DFT results

At the PBEsol level, cubic perovskite AlYO3 shows a single-crystal elastic constant C44 of 153.0 GPa.
At the PBE level, cubic Nb2Pb2O7 (Fd-3m) (-2.4% (001) biaxial strain, out-of-plane dimension fixed) (remark: doubtful) shows a directional harmonic mean hole mass ⟨1/mh*⟩⁻¹ of 1.582 mₑ and a strain energy per atom of 19.25 meV per atom.